zinc-blende AlP, substitutional fluorine impurity at the phosphorus site (FP)
functional: r²SCAN with HSE06 band edges
remark: a further charge may be stable
highest thermodynamically stable charge state: 2 e
lowest stable charge state: 0.00 e

protolytic elimination of HBr from NbBr₅ + HI to form NbBr₄I in the gas phase
functional: CCSD(T)//ωB97X-D3(BJ)
remark: the same calculation in ωB97M-V missed its lab check on activation energies; its basis overbinds saddles with such heavy atoms, so the barrier is probably too low
enthalpy barrier at 298 K with respect to the free reactants on the singlet potential energy surface: 14.9 kJ mol⁻¹

gas-phase reaction Ga(OiPr) → Ga + OiPr
functional: PBE0-D3(BJ)
Ga-L bond length in the reactant (L = leaving ligand, bound through O): 1.789 angstrom
Wiberg-Mayer bond order to the leaving group (total): 1.02
relaxed force constant of the dissociating bond: 284 N/m
Bader charge of the leaving ligand in the reactant: -0.68 e
unrelaxed electronic dissociation energy: 402 kJ mol⁻¹

polar orthorhombic (Pca21) ZrO₂ with Ga on 6.25% of the cation sites and compensating vacancies on 1.56% of the O sites, (111) growth plane, -1% biaxial strain, disorder represented by a single quasi-random Zr₃₀Ga₂O₆₃ supercell
functional: LDA
remark: not checked against measurements; the polar phase is strongly distorted
tr(ε^S)/3 (static, relative): 38.7
static dielectric constant normal to the film at fixed strain: 34.2
average high-frequency dielectric constant ε_∞: 5.40
static dielectric constant for E ∥ a (long axis), clamped cell: 21.1
ε_b at fixed strain (static): 32.3
clamped static relative permittivity along the polar axis c: 62.8